Formula & Space group & Case & Method & Average volume per atom [A^3/atom] \\
\hline
WS3 & Pm-3m & (001)-plane biaxial strain: +4.5% & GFN1-xTB (tight binding) & 27.5 \\
ZrGeSi2O8 & C2/m & pressurized to 4 GPa & DFT-r2SCAN & 9.3 \\
ZrPtS4 & P2/m & [010] axis strained uniaxially by +3% & PBE+D3(BJ) & 19.8 \\
Co4NiSi10 & C2/m & - & DFT-r2SCAN & 12.6 \\